PBEsol ΔSCF on HSE06 geometries gives the mean line of the regular O atoms inside the amorphous Al2O3 in a stack of orthorhombic Hf0.5Zr0.5O2(100) on amorphous Al2O3 (remark: one small model of the interface; the alloy is an ordered stand-in; includes this model's interface dipole) a core-level O 1s binding energy (from the valence band maximum of orthorhombic Hf0.5Zr0.5O2, calibrated to one measured line) of 529.28 eV.
ωB97M-V/SMD//B3LYP-D4 predicts that the first transition state in the aqueous cleavage of the Si-H bond of SiH(SiH3)2-H (a cluster model of silicon) by HF with acetic acid (3 further explicit waters, etchant at 1 mol/L, its parts already together, associative path; at this point: Si-F forms and 3 H transfers) has a Wiberg bond index (WBI) for the Si-H bond to the departing group of 0.73, an IAO net charge q(Si) of the central atom of 0.41 e, a q_IAO(leaving H) of -0.28 e and a Si-F Wiberg bond order (forming bond) of 0.25.
r2SCAN+rVV10 gives the band of the rock of SiH2 bonded to Cl and Ge (one mode per cell) at the reacting site after the step SiH2Cl2(g) → SiH2Cl* + Cl* (at neighbouring atoms of two dimers in one row (bare Ge and bare Ge)) on otherwise H-covered Si(001)-2×1 (2.4 nm² cell) (remark: not checked against measurements; this method's intensities are noisy on Si and Ge, and weak ones by twofold or more; the product may have lower forms) an I_IR per cell (E ⊥ surface) of 1.1 km/mol.
PBEsol + Boltzmann transport predicts that Al-terminated CsCl-type NiAl(100) with one adsorbed Cl atom per cell (131 Å² surface cell) (remark: the same calculation in r2SCAN missed its lab check on pure metals) has a surface diffuseness 1 − p (0 = fully specular) of 0.057, a Δρ·d per surface, thick-film limit of 0.65 μΩ cm nm, a σ_d (diffuse scattering, per defect) of 4.4 Å² and a ρt (defective) − ρt (clean), scaled to an areal defect density of 1 nm⁻² of 0.51 μΩ cm nm.
r2SCAN+rVV10 predicts that polar orthorhombic (Pca21) Hf0.5Zr0.5O2 with La on 3.12% of the cation sites, Al on 3.12% of the cation sites and compensating vacancies on 1.56% of the O sites (stress-free, one quasi-random Hf15Zr15LaAlO63 cell) has an average AIM (Bader) charge of La of 2.12 e, an average AIM (Bader) charge of Hf of 2.72 e, an average AIM (Bader) charge of Zr of 2.69 e, an average AIM (Bader) charge of Al of 2.59 e and an average AIM (Bader) charge of O of -1.36 e.
transition-state theory on r2SCAN+rVV10 predicts that the reaction Mo(CO)6 → Mo(CO)5* + CO* at a full inhibitor layer of trimethylamine (bound by NMe3 → C3H8N* + ½ H2; 3.3 per nm²), less one molecule per cell, on bare Mo(110) surface (1.54 nm² surface unit cell, gas-phase pressure of 10 Pa) (remark: not checked against measurements; from a constrained structure, not a true saddle; the inhibitors move aside, over an unknown barrier; with estimated vibrations) has a log10 of the site-normalized net reaction rate in s⁻¹ at 150 °C, with competing channels neglected of 4.2, a log10 of the site-normalized net reaction rate in s⁻¹ at 250 °C, with competing channels neglected of 4.2 and a log10 of the site-normalized net reaction rate in s⁻¹ at 350 °C, with competing channels neglected of 4.1.
ωB97M-V/SMD//B3LYP-D4 with no outer waters predicts that aqueous-phase C₆H₁₈N₄ (singlet; ligand, in any protonation state: triethylenetetramine) has a most negative donor-atom IAO charge of -0.72 e and an IAO charge on the most positive H of 0.290 e.
PBEsol + Boltzmann transport with a constant relaxation time predicts that YPdZn in #62 (r2SCAN-optimized geometry with lattice parameters b < a < c) (remark: the same calculation in r2SCAN missed its lab check on Hall coefficients for a constant mean free path; so anisotropic that a polycrystal's value can lie far from the mean) has an ordinary low-field Hall coefficient R_H for B ∥ a at 295 K (negative for electrons) of 2.06 ×10⁻¹⁰ m³/C, a low-field ordinary Hall constant at 295 K for a field applied along the b direction (positive if hole-like) of 4.35 ×10⁻¹⁰ m³/C, an ordinary part of the weak-field Hall coefficient at 295 K for H//c (R_H < 0 if electron-like) of 1.64 ×10⁻¹⁰ m³/C and an orientationally averaged weak-field ordinary Hall coefficient at 295 K of 2.68 ×10⁻¹⁰ m³/C.
r2SCAN on r2SCAN+rVV10 geometries predicts that a C atom (in C5HF6O2, which has no bond to the surface; bonded to O and 2 C; one of 2 alike) of reacted hexafluoroacetylacetone (enol) (split into C5HF6O2 (with no bond to the surface) and H (on N)) on AlN(0001) with NH₃ adsorbed on a quarter of the first-layer Al atoms and NH₂ on all the others (θ = 1.00 nm⁻²) (remark: the slab has an unscreened polarization field; other products may be lower) has a ground-state Bader charge of C of 0.94 e, a q_Bader(C) with the core hole (hole charge included) of -0.18 e and an adsorbate's uptake of Bader electrons in response to core ionisation (overstates the charge transfer) of 0.09.
DD-r2SCAN gives Hg on Zr's site in monoclinic ZrO2 in P21/c (net spin 1 μB at charge -3 and 0 μB at charge -4) (remark: one charge is never the lowest (negative U); it has rearranged away from the named sites; the host also self-traps holes; such values missed their lab check) a vertical luminescence energy for valence-band hole capture, initial defect charge -4 of 2.77 eV and a vertical optical transition energy for hole ionization at q = -3 of 5.70 eV.
r2SCAN+rVV10//rev-vdW-DF2 predicts that adsorbed NH₂ on the (211) surface of rhodium (surface cell area 1.07 nm²) (remark: lies above a mixture of thinner and denser layers in rev-vdW-DF2; the slab's lower magnetic state isn't used) has an average formation energy per adsorbed species at 16.9 per square nanometre, relative to NH₃ and H₂ in the gas phase of 0.33 eV.
r2SCAN predicts that an H atom (of a hydroxyl; nearest O at 0.982 and 1.82 Å; its O has Zn at 2.11 Å (which has 4 O), In at 2.28 Å (5 O), In at 2.48 Å (5 O)) at interstitial H (charge +1; as a hydroxyl; nearest metals In at 2.5 Å, Zn at 2.7 Å, In at 2.8 Å, Ga at 2.9 Å and In at 3.1 Å) in amorphous 2:1:2 indium-gallium-zinc oxide (remark: such values missed their lab check, which had only other elements; a learned potential made the glass) has an electric quadrupole coupling constant C_Q of the ²H nucleus of 0.245 MHz and an EFG tensor asymmetry of 0.05.
r2SCAN gives a Ga atom (bonded to 4 O; 3.71 Å from the defect) at an O vacancy (charge 0; the missing O was bonded to 3 In and 1 Zn; nearest metals Zn at 1.8 Å, In at 1.9 Å, In at 2.1 Å, In at 2.2 Å and In at 3.6 Å) in amorphous 2:1:1 indium-gallium-zinc oxide (remark: not checked against measurements; a learned potential made the glass; includes a lasting rearrangement of the glass; with the core hole its sign may differ) an initial-state Ga 1s binding energy relative to the average for gallium in the defect-free film of -0.47 eV and a ΔE_B(Ga 1s, initial state) with respect to the same site in the defect-free cell of -0.07 eV.
transition-state theory on r2SCAN+rVV10 predicts that ethanol adsorbed on OH-covered Cu₂O(100) (5.6 bridging OH per nm²), a model for native Cu oxide (1.43 nm² surface unit cell, gas-phase pressure of 10 Pa) (remark: not checked against measurements) has a log10 of the equilibrium site occupancy (fraction of sites) by the intact molecule at 250 °C, neglecting reactions of -5.6.
r2SCAN-D4/SMD//B3LYP-D4 gives the breaking of the Si-Si bond by HF in aqueous solution (SiGeSn modeled as the cluster Si(SiH₃)(SnH₃)(OH)-SiH₃) (microsolvated by 3 extra waters, 1 mol/L etchant, associative route) (remark: this method missed its lab check; a structure keeps a stray imaginary mode) a ΔG‡ at 25 °C (maximum rise in G from the reactants or any prior minimum) of 96.5 kJ mol⁻¹ and a log10(k_Eyring/s⁻¹) per bond at 25 °C with 1 mol/L etchant of -4.1.
optB88-vdW//r2SCAN+rVV10 predicts that the reaction [C4H9N]H* + HfCp(NMe2)3 → [C4H9N]Hf(C5H5)(NMe2)2* + HNMe2 (HfCp(NMe2)3 = (cyclopentadienyl)tris(dimethylamido)hafnium) at a full inhibitor layer of butylamine (bound by BuNH2 → C4H10N* + ½ H2; 2.5 per nm²) on bare Ru(0001) (1.57 nm² cell) (remark: not checked against measurements) has an energy change of reaction from isolated reactants to adsorbed products of -0.36 eV.
PBEsol predicts that a (111) superlattice of perovskite SrTiO3 and CaTiO3 (1 and 1 cation planes in turn, stress-free, space group Pmn21, pseudocubic axes a ≤ b ≤ c) (remark: the same calculation in PBEsol on the r2SCAN+rVV10 structure missed its lab check) has an optical dielectric constant along the a axis of 6.28, a high-frequency dielectric constant along b of 6.19 and an ε_∞ along c of 6.19.
PBEsol predicts that the band of the symmetric N-H stretch of hydrogen-bonded NH2 bonded to Si (the higher in wavenumber of 2 such; 2 modes per cell) at the reacting site after the step N-MoF5* + NH3 → N-MoF4(NH2)* + HF (earlier: MoF6 binds at N-H and loses F as HF; one surface proton had also moved) on β-Si₃N₄(0001) covered with NH₂ (6.0 nm⁻²) and NH (6.0 nm⁻²) (cell area 1.5 nm²) (remark: not checked against measurements; the product may have lower forms) has an I_IR per cell (E ⊥ surface) of 12 km/mol.
r2SCAN+rVV10//rev-vdW-DF2 predicts that the surface reaction AlH(N(CH₃)₃)(ads) → AlH(ads) + N(CH₃)₃(ads) on Al₃Ta(110) with Al termination (remark: this method puts whole depositions too far uphill) has a reaction energy with each species adsorbed separately of 0.28 eV.
r2SCAN on r2SCAN+rVV10 geometries gives a vacuum-separated HfO₂ (001) slab containing 6 cation planes and constructed from the non-centrosymmetric orthorhombic structure (space group Pca2_1) (polar c axis, 1×2 cell, 2 OH⁻ on the P+ face, 2 H⁺ on the P− face and 1 Ce_Hf per 52 Å², Ce in the P− surface cation layer) (remark: not checked against measurements; sensitive to the arrangement of H) a Δ[E_vac(+P face) − E_vac(−P face)] on doping of -0.54 eV.
RPBE on r2SCAN geometries gives vacancy-mediated Co diffusion in zirconium (Zr) in #194 (Zr-site substitutional–vacancy pair, vacancy also on the Zr site) (remark: not checked against measurements; a lower path may be missing) a migration barrier in all three dimensions of 0.69 eV and a maximum saddle-point energy of the dopant-moving jumps, with the lowest dopant–vacancy pair as zero of 0.69 eV.
PBE0-D3(BJ)/SMD//B3LYP-D4 gives the aqueous oxidation of the Si-Si bond of SiH2(OH)-Si(GeH3)3 (a cluster model of SiGe) by peracetic acid (3 further explicit waters, etchant at 1 mol/L, multistep oxidation) (remark: this method missed its lab check) a reactant-complex free energy at 25 °C, referenced to the free reactants of 18.2 kJ mol⁻¹, a ΔG(INT) vs. separated reactants (adduct, 25 °C) of 66.9 kJ mol⁻¹, a Gibbs free energy change from the free reactants to the second transition state (Si–O bond forms as the Si–Si and O–O bonds break) at 25 °C of 71.0 kJ mol⁻¹ and a product-complex free energy at 25 °C, referenced to the free reactants of -468.3 kJ mol⁻¹.
PBEsol on r2SCAN geometries gives palladium on the titanium sublattice at the γ_us configuration for (101̄0) slip by 1/3[1̄21̄0] in titanium (Ti) in #194 (remark: not checked against measurements) a segregation energy at the site closest to the fault plane (negative = bound) of -0.012 eV and an E_seg at the most stable site near the fault, negative for binding of -0.231 eV.
rev-vdW-DF2 gives a 3-atom Ni cluster on bare GaN(10-10) (unreacted with the surface) (remark: the same calculation in r2SCAN+rVV10 missed its lab check) an energy of the heaped or upright form less the flat-lying form of 0.83 eV.